With PBE0-D3(BJ), we obtain for the gas-phase reaction CBr3 → CBr2 + Br a C-Br internuclear distance to the outgoing ligand in the undissociated reactant of 1.862 Å, a summed Wiberg-Mayer bond order to the departing ligand of 1.12, a relaxed force constant of the breaking bond of 281 N/m, a sum of Bader atomic charges over the leaving ligand in the reactant of 0.04 e and a ΔE_elec for dissociation into unrelaxed fragments of 267 kJ mol⁻¹.